Computed values

Q: What does r2SCAN meta-GGA give for Na2Yb2B2TeO10 in P2_1/c?
A: The average electron effective mass is 42.00 mₑ.

Q: What does r2SCAN meta-GGA give for NaCoZnH6 in P312?
A: The average electron effective mass is 0.94 mₑ.

Task: estimate the r2SCAN meta-GGA result for Ca2AlTaO6 in P4mm.
Answer: average electron effective mass 0.93 mₑ

Task: estimate the r2SCAN meta-GGA result for Ba2InAlO5 in Imma.
Answer: average electron effective mass 0.32 mₑ

Task: estimate the r2SCAN+rVV10 result for La3GaTe6 in Cmc21.
Answer: average electron effective mass 0.69 mₑ

Q: What does r2SCAN+rVV10 give for Cs2KAmBr6 in Fm-3m?
A: The average electron effective mass is 8.10 mₑ.

Q: What does r2SCAN meta-GGA give for Ba3Tb2O5Cl2 in I4/mmm?
A: The average electron effective mass is 0.70 mₑ.

Task: estimate the r2SCAN meta-GGA result for LaAc(BO3)2 in C2/c.
Answer: average electron effective mass 1.20 mₑ

Task: estimate the r2SCAN meta-GGA result for Cs2Ac2Ti3O10 in I4/mmm.
Answer: average electron effective mass 0.72 mₑ

Q: What does r2SCAN+rVV10 give for C2H7N4O5PZn in P2_1/c?
A: The average electron effective mass is 6.90 mₑ.

Q: What does r2SCAN meta-GGA give for Mg6SnO8 in Fm-3m?
A: The average electron effective mass is 0.37 mₑ.

Task: estimate the r2SCAN+rVV10 result for CuAlBr4 (copper(I) tetrabromoaluminate) in P-42c.
Answer: average electron effective mass 0.33 mₑ

Task: estimate the r2SCAN+rVV10 result for Cs3HF2 in P-3m1.
Answer: average electron effective mass 0.55 mₑ

Q: What does r2SCAN meta-GGA give for In11Sb3O24 in P1?
A: The average electron effective mass is 0.21 mₑ.

Q: What does r2SCAN+rVV10 give for C16H12F5NO2 in P2_1?
A: The average electron effective mass is 16.00 mₑ.

Q: What does r2SCAN+rVV10 give for PtSeO3 in C2/m?
A: The average electron effective mass is 1.20 mₑ.

Task: estimate the r2SCAN meta-GGA result for Ag7NbS6 in P1.
Answer: average electron effective mass 0.29 mₑ

Task: estimate the r2SCAN meta-GGA result for ordered CuIn0.5Ga0.5S2 in I-42m.
Answer: average electron effective mass 0.15 mₑ

Task: estimate the r2SCAN+rVV10 result for CaMgCdCl6 in P-31c.
Answer: average electron effective mass 0.56 mₑ

Q: What does r2SCAN meta-GGA give for SiO2 in C2/m?
A: The average electron effective mass is 0.68 mₑ.
When SiO2 (amorphous) is measured, the electron mass is 0.5 m_e (film, tunnelling effective mass, thermally grown thin oxide, Fowler-Nordheim tunnelling).

Q: What does r2SCAN meta-GGA give for Ag2TaV2S6 in P-1?
A: The average electron effective mass is 3.80 mₑ.

Task: estimate the r2SCAN+U+rVV10 result for RbLiMnI4 in I-4.
Answer: average electron effective mass 2.50 mₑ

Q: What does r2SCAN meta-GGA give for Na4PbS4 in P-42_1c?
A: The average electron effective mass is 0.65 mₑ.

Task: estimate the r2SCAN meta-GGA result for Sr3YRhO6 in R-3c.
Answer: average electron effective mass 5.10 mₑ